First-principles data

DFT-PBEsol run on Nb3VSe4Te4 (P3m1), +3% biaxial strain in the (10-10) plane (remark: doubtful) finished: near-Fermi-level density of states (DOS, window half-width ≈ 0.4 eV) = 0.732 states/eV per atom, electron spin polarization in an energy window around E_F = -3.46 %
DFT (r2SCAN) run on MnFe2Ge (R-3m, no. 166) finished: near-Fermi-level density of states (DOS, window half-width ≈ 0.4 eV) = 0.854 states/eV per atom, electron spin polarization in an energy window around E_F = -27.12 %, maximum spin magnetic moment on a single atom = 3.265 μB
DFT (r2SCAN) run on Zr3Ti5Si8 (Pmm2, no. 25) finished: near-Fermi-level density of states (DOS, window half-width ≈ 0.4 eV) = 0.521 states/eV per atom
DFT-PBE run on BiInH6 (P4/mmm, no. 123), P4/mmm ordered phase, 67% dissimilar pairs finished: near-Fermi-level density of states (DOS, window half-width ≈ 0.4 eV) = 0.120 states/eV per atom